GGA-PBEsol run on Ca2AuPd (P4/mmm) finished: density of states within about 0.2 eV of the Fermi level = 0.450 states/eV per atom, mean Fermi velocity = 6.686 10⁵ m/s, shear modulus (Hill average) = 26.67 GPa, Young's modulus (Hill average) = 69.68 GPa, elastic constant C11 = 97.07 GPa, elastic constant C12 = 35.85 GPa
HSE run on B5P3Sb2 (R3m) finished: computed band gap = 0.7 eV
r²SCAN run on Sc-Al compound Sc3Al (I4/mmm) finished: formation energy = -0.2 eV per atom
r²SCAN run on SrMnCoP2 (I-4m2) (remark: without LO-TO splitting) finished: highest zone-center phonon frequency = 432 cm⁻¹
PBEsol+D3(BJ) run on SbGa3N2As2 (P3m1) finished: volume = 16 Å³ per atom
GGA-PBEsol run on BaPbBO3Br (P3) finished: volume = 22 Å³ per atom
PET-OMAD-S (machine-learned potential) run on calcium aluminum sulfide Ca3Al2S6 (R3) finished: elastic constant C44 = 9.82 GPa, Poisson's ratio (Hill average) = 0.281, longitudinal speed of sound in a polycrystal = 4.281 km/s, transverse speed of sound in a polycrystal = 2.361 km/s, elastic Debye temperature = 270.5 K
PBE0 run on In2GaAlO6 (P-6m2) finished: computed band gap = 4.2 eV
r2SCAN+D3(BJ) run on Bi4SOSe2Cl4 (Cm) (remark: doubtful: the cell and its end members may not have kept one structure) finished: energy of mixing from Bi2SSeCl2 and Bi2OSeCl2 in the P3m1 structure = -2.543 meV/atom
GGA-PBEsol run on aluminum selenide Al2Se5 (I4/m) finished: elastic constant C33 = 100.3 GPa, elastic constant C44 = 20.01 GPa, Poisson's ratio (Hill average) = 0.159, longitudinal speed of sound in a polycrystal = 3.620 km/s, transverse speed of sound in a polycrystal = 2.306 km/s, elastic Debye temperature = 262.9 K
MACE-MPA-0 (machine-learned potential) run on KLaSi2O6 (Fm-3m) finished: volume = 10 Å³ per atom
r²SCAN run on BaAgO2 (Cmmm) finished: volume = 18 Å³ per atom